DFT results

crystal; symmetry; system; theory; remark; result
V-Cr-Pt compound VCrPt₆; P4/mmm; -; PBEsol+DMFT; -; "largest persistent d-electron local moment in the paramagnet 3.751 Bohr magnetons; largest unscreened (instantaneous) d-shell local moment 3.938 Bohr magnetons"
CrPd5Te; P4/mmm; -; PBEsol+DMFT; -; "largest persistent d-electron local moment in the paramagnet 4.432 Bohr magnetons; largest unscreened (instantaneous) d-shell local moment 4.505 Bohr magnetons"
cubic perovskite TiLaO₃; -; P = 16 GPa; PBEsol+DMFT; -; "largest persistent d-electron local moment in the paramagnet 0.175 Bohr magnetons; largest unscreened (instantaneous) d-shell local moment 1.316 Bohr magnetons; ratio of the quasiparticle effective mass to the band mass 1.263"
barium strontium chromium oxide BaSrCr₄O₈; P3̄1m; -; PBEsol+DMFT; -; "largest persistent d-electron local moment in the paramagnet 2.692 Bohr magnetons; largest unscreened (instantaneous) d-shell local moment 2.951 Bohr magnetons"
Ru₂LaCP; Cmcm; -; PBEsol+DMFT; -; "largest persistent d-electron local moment in the paramagnet 0.046 Bohr magnetons; largest unscreened (instantaneous) d-shell local moment 1.507 Bohr magnetons; ratio of the quasiparticle effective mass to the band mass 1.099"
Mn-Co-Pt-Ni compound MnCo₂PtNi₄; P4/mmm; -; PBEsol+DMFT; -; "largest persistent d-electron local moment in the paramagnet 3.193 Bohr magnetons; largest unscreened (instantaneous) d-shell local moment 3.447 Bohr magnetons"
Co2Cu2Ni; P-1; -; PBEsol+DMFT; -; "largest persistent d-electron local moment in the paramagnet 1.129 Bohr magnetons; largest unscreened (instantaneous) d-shell local moment 1.679 Bohr magnetons; ratio of the quasiparticle effective mass to the band mass 3.035"
strontium copper nickel fluoride SrCuNi₂F₈; Cmmm; -; PBEsol+DMFT; -; "largest persistent d-electron local moment in the paramagnet 1.935 Bohr magnetons; largest unscreened (instantaneous) d-shell local moment 1.952 Bohr magnetons"
Cd2MnO3; P-3m1; -; PBEsol+DMFT; -; "largest persistent d-electron local moment in the paramagnet 4.847 Bohr magnetons; largest unscreened (instantaneous) d-shell local moment 4.862 Bohr magnetons"
Ti-Nb-Cu compound Ti₂NbCu₁₂; I4/m; P = 15 GPa; PBEsol+DMFT; -; "largest persistent d-electron local moment in the paramagnet 0.246 Bohr magnetons; largest unscreened (instantaneous) d-shell local moment 1.770 Bohr magnetons; ratio of the quasiparticle effective mass to the band mass 1.147"
Cr2Au5Si; Pbam; -; PBEsol+DMFT; not the ground state; "largest persistent d-electron local moment in the paramagnet 4.201 Bohr magnetons; largest unscreened (instantaneous) d-shell local moment 4.306 Bohr magnetons"
Pt-Ni-Ag-Co compound Pt₂NiAgCo₈; P2/m; -; PBEsol+DMFT; -; "largest persistent d-electron local moment in the paramagnet 1.178 Bohr magnetons; largest unscreened (instantaneous) d-shell local moment 1.735 Bohr magnetons; ratio of the quasiparticle effective mass to the band mass 2.799"
Co-Cu-Ni-Al compound Co₄CuNiAl₂; Cmmm; -; PBEsol+DMFT; -; "largest persistent d-electron local moment in the paramagnet 0.640 Bohr magnetons; largest unscreened (instantaneous) d-shell local moment 1.492 Bohr magnetons; ratio of the quasiparticle effective mass to the band mass 2.024"
PtSnMoS6; P3m1; -; PBEsol+DMFT; -; "largest persistent d-electron local moment in the paramagnet 0.340 Bohr magnetons; largest unscreened (instantaneous) d-shell local moment 1.885 Bohr magnetons; ratio of the quasiparticle effective mass to the band mass 1.313"
cadmium chromium aluminum oxide Cd₂CrAl₃O₈; R3̄m; constrained to the Zn₂CrAl₃O₈ lattice; PBEsol+DMFT; -; "largest persistent d-electron local moment in the paramagnet 2.939 Bohr magnetons; largest unscreened (instantaneous) d-shell local moment 3.075 Bohr magnetons"
Mn-Mo compound MnMo₇; P4/mmm; +0.8% isotropic strain within the (100) plane; PBEsol+DMFT; -; "largest persistent d-electron local moment in the paramagnet 1.583 Bohr magnetons; largest unscreened (instantaneous) d-shell local moment 2.524 Bohr magnetons; ratio of the quasiparticle effective mass to the band mass 1.901"
WCoNi2Ge2; P4mm; -; PBEsol+DMFT; -; "largest persistent d-electron local moment in the paramagnet 0.745 Bohr magnetons; largest unscreened (instantaneous) d-shell local moment 1.554 Bohr magnetons; ratio of the quasiparticle effective mass to the band mass 1.687"
nickel vanadium oxide NiV₂O₆; Cmmm; constrained to the NiTa₂O₆ lattice; PBEsol+DMFT; -; "largest persistent d-electron local moment in the paramagnet 1.834 Bohr magnetons; largest unscreened (instantaneous) d-shell local moment 1.886 Bohr magnetons"
Mo-Pd compound MoPd₄; I4/m; +1% isotropic strain within the (001) plane; PBEsol+DMFT; -; "largest persistent d-electron local moment in the paramagnet 0.361 Bohr magnetons; largest unscreened (instantaneous) d-shell local moment 1.904 Bohr magnetons; ratio of the quasiparticle effective mass to the band mass 1.227"
barium chromium oxide Ba₃Cr₂O₈; R3̄m; -; PBEsol+DMFT; -; "largest persistent d-electron local moment in the paramagnet 0.939 Bohr magnetons; largest unscreened (instantaneous) d-shell local moment 1.786 Bohr magnetons; ratio of the quasiparticle effective mass to the band mass 2.091"
Co-Pd compound Co₇Pd; P6̄m2; +1% isotropic strain within the (101̄0) plane; PBEsol+DMFT; -; "largest persistent d-electron local moment in the paramagnet 0.933 Bohr magnetons; largest unscreened (instantaneous) d-shell local moment 1.669 Bohr magnetons; ratio of the quasiparticle effective mass to the band mass 2.390"
Cu2WO5; C2/m; -; PBEsol+DMFT; -; "largest persistent d-electron local moment in the paramagnet 0.882 Bohr magnetons; largest unscreened (instantaneous) d-shell local moment 0.954 Bohr magnetons"
copper manganese oxide CuMnO₂; P1̄; +2% uniaxial deformation along [100]; PBEsol+DMFT; -; "largest persistent d-electron local moment in the paramagnet 3.921 Bohr magnetons; largest unscreened (instantaneous) d-shell local moment 3.995 Bohr magnetons"
cobalt palladium silicide CoPd₇Si₂; I4/mmm; -; PBEsol+DMFT; -; "largest persistent d-electron local moment in the paramagnet 1.915 Bohr magnetons; largest unscreened (instantaneous) d-shell local moment 1.992 Bohr magnetons"